| formula | symmetry | case | method | remark | result | observed |
|---|---|---|---|---|---|---|
| B2 CoFe | - | -2% axial strain in the [110] direction | DFT (PBE) | - | electronic DOS in a window of about ±0.2 eV centered on the Fermi energy 0.724 states/eV per atom; average Fermi velocity 3.425 10⁵ m/s; electron spin polarization in an energy window around EF -62.19 %; largest local spin magnetic moment μ_spin 2.757 μB; E_strain 3.526 meV atom⁻¹; applied uniaxial stress (σ > 0 for tension) -4.664 GPa | unstrained CoFe (Pm-3m): ordered moment = 2.8 μB (for Fe, ordered alloy, approximate, neutron diffraction and magnetization) |
| hafnium titanium vanadium oxide Hf2TiVO8 | P2 | -2.4% axial strain in the [010] direction | DFT (PBEsol) | doubtful | electronic DOS in a window of about ±0.4 eV centered on the Fermi energy 0.273 states/eV per atom; electron spin polarization in an energy window around EF 96.91 % | - |
| NbSSe | P-3m1 | - | PBE+D3(BJ) | - | average volume per atom 20.0 Å³/atom | - |
| titanium monosilicide | Cmmm | - | r2SCAN meta-GGA | - | K0 138 GPa | - |
| elemental iron | I4/mmm | +1.6% uniaxial deformation along [100], cell otherwise fixed | DFT (PBEsol) | - | electronic DOS in a window of about ±0.4 eV centered on the Fermi energy 1.365 states/eV per atom; largest local spin magnetic moment μ_spin 1.607 μB | unstrained Fe (γ (fcc)): ordered moment = 0.7 μB (for Fe, precipitates in fcc copper, 1.5-4.6 K, neutron diffraction) |
| SrMgI4 | R-3m | - | DFT (PBE) | - | average volume per atom 40.1 Å³/atom | - |
| ZrCrCSi | R3m | - | DFT (PBEsol) | - | mass density 5.814 g/cm^3; average nearest-neighbor distance ⟨dNN⟩ 2.192 Å; a-axis length 3.102 Å; unit cell dimension c 18.85 Å; average distance from the Zr site to its 3 nearest neighbors 2.255 Å | - |
| HfNbSeSTe2 | - | 2D sheet, uniaxially strained in-plane by +4.8%, normal to a shortest lattice vector | DFT (PBEsol) | doubtful | electronic DOS in a window of about ±0.2 eV centered on the Fermi energy 0.619 states/eV per atom | - |
| cesium rubidium chromium fluoride CsRbCr2F10 | P21 | - | PBE+U | - | largest local spin magnetic moment μ_spin 2.020 μB | - |
| intermetallic Ag5CuSn2 | Pmm2 | - | r2SCAN meta-GGA | doubtful: it includes the strain energy of another functional's geometry | E_form 0.07 eV per atom | - |
| tantalum aluminum carbide Ta2Al3C4 | P63/mmc | pressure: 2.5 GPa | DFT (PBEsol) | - | electronic DOS in a window of about ±0.4 eV centered on the Fermi energy 0.139 states/eV per atom | - |
| silver indium tantalum oxide Ag2InTaO5 | P4mm | - | r2SCAN meta-GGA | - | a-axis length 3.978 Å; unit cell dimension c 8.213 Å; mass density 7.558 g/cm^3; average nearest-neighbor distance ⟨dNN⟩ 2.092 Å; shortest Ag–neighbor distance in the first coordination shell 2.512 Å; maximum first-shell bond length around silver 2.748 Å | - |